Calculated properties

formula; system; functional; alloy formation energy referenced to the corresponding NbWS2Se2 and NbWS2Te2 sheets [meV per atom]
NbWS2TeSe; two-dimensional crystal; PBEsol; -0.302